Calculations on NiRuMnGe in F$\bar{4}$3m (using the MnCoNiGe cell parameters) with DFT (PBEsol) yield a density of states within about 0.2 eV of the Fermi level of 0.774 states/eV per atom, a mean Fermi velocity of 2.784 10⁵ m/s, a spin polarisation near the Fermi level of -29.07 % and a largest spin moment on one atom of 3.125 μB. With r2SCAN meta-GGA, we obtain for ZrS in P63/mmc (on the lattice of TiS) a density of states within about 0.2 eV of the Fermi level of 0.435 states/eV per atom and a mean Fermi velocity of 4.601 10⁵ m/s.